Computed values

Compound  Space group  Case  Method  Remark  Result
e⁻ + Si(t-Bu)Cl3 → [Si(t-Bu)Cl3]⁻* → SiCl3 + t-Bu⁻, gas phase  -  -  CCSD(T)//ωB97X-D3(BJ)  not checked against measurements  thermochemical threshold energy at 0 K 3.77 eV
one P atom on suspended single-layer 1H-MoS2 with one upper-face S replaced by O  -  -  r2SCAN+rVV10  r2SCAN+rVV10 missed the one such barrier measured; bonds of the sheet break open  energy relative to the free atom (at the transition state for passing through) 2.60 eV; energy relative to an adatom on the pristine sheet (at the transition state for passing through) 3.39 eV
indium gallium oxide (amorphous, 1 In per 5 Ga)  -  O atom (bonded to 2 Ga; to 3 Ga without the defect; 1.63 Å from the defect) at an O vacancy (charge +2; the missing O was bonded to 3 Ga; nearest metals Ga at 1.8 Å, Ga at 2.0 Å, Ga at 2.3 Å, Ga at 2.5 Å and Ga at 3.2 Å)  DFT-r2SCAN  not checked against measurements; a learned potential made the glass; includes a lasting rearrangement of the glass; without the cell's charged background, about 0.2 eV higher per unit of positive charge; with the core hole its sign may differ  initial-state O 1s binding-energy shift (relative to its element's mean in the defect-free film) -0.39 eV; initial-state O 1s binding-energy shift (relative to the same atom without the defect) 0.33 eV
bare Rh(111)  -  surface Rh atom (bonded to 9 Rh, and to Mo of the adsorbate; 0.1 Å below the adsorbate-free surface's top heavy atom) beside intact adsorbed MoCl5, coverage 1.01 per nm²  RPBE ΔSCF on r2SCAN+rVV10 geometries  its lab check passed, but had no case like this; includes a rearrangement of the slab  core-level Rh 3d5/2 binding energy (from the Fermi level, calibrated to one measured line) 307.10 eV; core-level Rh 3d5/2 binding-energy shift (relative to the substrate's own line) -0.12 eV
single Co adatom on Mo(110) with Au in a quarter of its top layer  -  -  transition-state theory on PBEsol with r2SCAN+rVV10's prefactor  not checked against measurements; functionals disagree on its spin; the added element's arrangement is assumed; the prefactor is assumed, and may be tenfold off  rate per path of exchange with a surface atom (25 °C) 26 s⁻¹; rate per path of exchange with a surface atom (100 °C) 4300 s⁻¹; rate per path of exchange with a surface atom (250 °C) 1.5e+06 s⁻¹; rate per path of exchange with a surface atom (400 °C) 3.7e+07 s⁻¹
S vacancy with 2 H atoms added near the interface between amorphous HfO2 and monolayer MoS2  -  1.5 Å into the monolayer MoS2 from interface 1  HSE06+D3(BJ)  one site in one model; the passivant doesn't stay bonded at the defect; its depth differs with its charge  net spin moment (charge state +3) 1 μB; largest Hirshfeld spin of one atom, on Mo (charge state +3) 0.25 μB
adsorbed Re cluster of size n = 6 on Cu(111)  -  lowest heaped or upright form  r2SCAN+rVV10  -  shortest Re-Re distance within the cluster 2.34 Å; shortest distance to a surface Cu atom 2.49 Å; net Bader charge on the cluster 0.53 e; net Hirshfeld spin moment on the cluster 1.6 μB; adhesion energy against the free cluster frozen in this shape (positive if bound) 12.56 eV
wurtzite GaN  P63mc  Mn on Ga's site next to a vacancy of N, charge -1, spin 2, about C1 symmetry, nucleus: N with 4 Ga at 1.92 to 1.97 Å, 3.59 Å from the atom with the most spin, mean of 2 alike  DFT-HSE06  may be spin-contaminated  isotropic ¹⁴N hyperfine coupling a -5.57 MHz; axial ¹⁴N hyperfine coupling b (A∥ = a + 2b) -0.38 MHz; quadrupole coupling eQVzz/h of ¹⁴N -0.21 MHz; field-gradient asymmetry η 0.76; net spin on the atom (in its Voronoi cell) -0.042 electrons; net s spin on the atom (in its PAW sphere) -0.007 electrons
monoclinic HfO2  P21/c  Sn on Hf's site next to W on Hf's site, charge 0, spin 1, about C1 symmetry  DFT-HSE06  -  net spin on all the Hf atoms 0.05 electrons; net spin on all the O atoms 0.42 electrons; net spin on all the Sn atoms 0.01 electrons; net spin on all the W atoms 1.51 electrons
α-cristobalite SiO2(101) surface with 4.9 single silanol groups per nm²  -  band of the Hf-O stretch of OH bonded to Hf and Ta (mixed with the Ta-O stretch of OH bonded to Hf and Ta; one mode per cell) at the reacting site after the step Ta-O-H* + HfCl4 → Ta-O-HfCl3* + HCl (earlier: TaCl5 binds at O-H and loses Cl as HCl, then H2O replaces the grafted group's Cl with OH, releasing HCl (four times)), 1.6 nm² cell  rev-vdW-DF2  the product may have lower forms  mean length of the stretching bonds 2.156 Å
a Si vacancy near the interface of SiO2 on 4H-SiC(1-100)  -  5.6 Å into the 4H-SiC from interface 2, at a site bonded to 4 C  DFT-HSE06  one site in one model; this method missed its lab check  transition level above valence band of 4H-SiC (-1/-2) 2.48 eV; transition level below conduction band of 4H-SiC (-1/-2) 0.65 eV; transition level above valence band of amorphous SiO2 (-1/-2) 4.97 eV; transition level below conduction band of amorphous SiO2 (-1/-2) 2.50 eV; transition level above valence band of 4H-SiC (-2/-3) 2.84 eV; transition level below conduction band of 4H-SiC (-2/-3) 0.29 eV
hexagonal tantalum(III) nitride (TaN)  P-6m2  interstitial Ir diffusion  RPBE on r2SCAN geometries  not checked against measurements  migration barrier (within the (001) plane) 2.17 eV; upper bound on the migration barrier (in all three dimensions) 3.70 eV; solution energy at the highest saddle (against bulk Ir) 13.73 eV
Ni(CO)4 adsorbed on Ni-terminated δ-Ni2Si(100) (axes b < a < c) precovered with 4.8 I per nm²  -  1.05 nm² cell  optB88-vdW//rev-vdW-DF2  the same calculation in rev-vdW-DF2 missed its lab check on clean surfaces; the layer rearranges into a higher form than its reference, and a lower one may exist; it may split as it lands  adsorption energy (negative if bound) -1.91 eV
an As dangling bond (backed by one Al, one Ga and one In) near the interface of Al2O3 on As-terminated In0.5Ga0.5As(001)  -  1.0 Å into the In0.5Ga0.5As from interface 2, the lower As-terminated (001) face of In0.5Ga0.5As against Al2O3, total charge -1, reaction: As-H → bare As + H in a nearby bond  DFT-HSE06  one path at one site in one model; the bonds that change differ from those named; not checked against measurements  energy of the initial state relative to the neutral passivated site alone and an electron at the conduction edge of In0.5Ga0.5As 0.52 eV; energy of the transition state relative to the neutral passivated site alone and an electron at the conduction edge of In0.5Ga0.5As 1.48 eV; energy of the final state relative to the neutral passivated site alone and an electron at the conduction edge of In0.5Ga0.5As 0.59 eV
orthorhombic rhodium monosilicide (RhSi)  Pnma  V_Rh–Ar complex, Ar next to 3 Rh and 5 Si, host Si displaced off the lattice sites  DFT-r2SCAN  -  shortest Ar-Rh distance 2.47 Å; shortest Ar-Si distance 2.69 Å; distance of Ar from the nearest ideal Rh site (a vacated one) 1.16 Å; distance of Ar from the nearest vacated Si site 1.3 Å
N DB with two Si back bonds and one Ga back bond near the Si3N4/Al0.25Ga0.75N interfaces on the polar faces  -  1.5 Å into the amorphous Si3N4 from interface 1, the metal face, (0001), of Al0.25Ga0.75N against Si3N4, total charge 0, reaction: N-H + H′2 → N-H′ + HH′  RPBE  one path at one site in one model; not checked against measurements  energy of the initial state relative to the neutral passivated site alone and H2 in the gas 1.18 eV; energy of the transition state relative to the neutral passivated site alone and H2 in the gas 2.63 eV; energy of the final state relative to the neutral passivated site alone and H2 in the gas 1.18 eV
amorphous Ga-Zn oxide (Ga:Zn = 1:2)  -  Ga atom (bonded to 4 O; 3.21 Å from the defect) at an O vacancy holding two H (charge 0; as two H on metals; the missing O was bonded to 1 Ga and 3 Zn; nearest metals Zn at 2.0 Å, Ga at 2.2 Å, Zn at 2.3 Å, Zn at 2.3 Å and Ga at 3.3 Å)  DFT-r2SCAN  such values missed their lab check; a learned potential made the glass  quadrupole coupling C_Q of ⁷¹Ga -3.0 MHz; field-gradient asymmetry η 0.60
loss of one N atom from adsorbed CH2N to the surface, forming CH2* and N*, on Al-terminated NiAl(100)  -  -  RPBE//rev-vdW-DF2  not checked against measurements  reaction energy (each species adsorbed separately) -1.00 eV
bare W(110)  -  one impact of a neutral 75 eV Ar atom, incident along the normal, on a line that passes 0.87 Å from W at the top and 0.84 Å from W 2.1 Å below the top, slab at 0 K, at the moment of the greatest force on the projectile  RPBE on r2SCAN geometries  not checked against measurements; one trajectory, not a mean  potential energy (relative to the slab at rest and the projectile far away) 40.86 eV
β-Si3N4(0001) with 6.0 NH2 and 6.0 NH per nm²  -  band of the rock of NH2 bonded to Si (mixed with the wag of NH2 bonded to Hf and Si; the higher in wavenumber of 2 such; 2 modes per cell) at the reacting site after the step N-H* + HfBr4 → N-HfBr3* + HBr, 1.5 nm² cell  DFT-PBEsol  such values missed their lab check in r2SCAN+rVV10; the product may have lower forms  harmonic wavenumber (intensity-weighted mean) 869 cm-1
4H-SiC(0001), with one H on each top Si atom  -  etch step (*C)SiF3 + HF(g) + H2O(g) → *CH + H2O(g) + SiF4(g) (HF breaking the last Si-C back bond, with H2O as the proton's relay; once the site has reacted with 2 HF), 0.98 nm² cell  r2SCAN+rVV10  on the hexagonally stacked one of this polytype's two terraces  zero-point correction to the co-adsorption energy of both molecules before reaction 0.15 eV
diamond (carbon)  -  native C interstitial (C(i)), net spin 0 μB at charge 0 and 1 μB at charge -1  DFT-r2SCAN  the spin is unsure; may be a broken-symmetry spin state; such energies were too low in their lab check  vertical emission energy if radiative (electron capture at charge 0) 0.61 eV; vertical photoionization energy (electron release from charge -1) 0.72 eV; vertical emission energy if radiative (hole capture at charge -1) 3.63 eV; vertical photoionization energy (hole release from charge 0) 3.75 eV
amorphous oxide with a metal composition of In:Ga:Zn = 2:1:1  -  O atom (bonded to 3 In and 1 Ga; 3.38 Å from the defect) at an O vacancy holding one H (charge +1; as H on metal; the missing O was bonded to 1 In, 2 Ga and 1 Zn; nearest metals Ga at 1.8 Å, Zn at 1.8 Å, In at 2.2 Å, Ga at 2.9 Å and In at 3.7 Å)  DFT-r2SCAN  such values missed their lab check; a learned potential made the glass; the sign means little, as η is near 1  quadrupole coupling C_Q of ¹⁷O -3.75 MHz; field-gradient asymmetry η 0.94
wurtzite zinc monoxide  -  vanadium-for-Zn substitution, net spin 1 μB at charge +2 and 2 μB at charge +1  DFT-r2SCAN  from an extrapolated curve; such values missed their lab check  relaxation energy (charge +1, from the geometry of charge +2) 0.91 eV; Huang Rhys factor (charge +1, from the geometry of charge +2) 17